First-principles data

MgBeZnSe₃ in P3m1 by GGA-PBEsol → theoretical Eg (direct) 2.059 eV
Rb₂PbZnF₆ in Fm-3m, at 5 GPa by r2SCAN+rVV10 → theoretical Eg (direct) 5.178 eV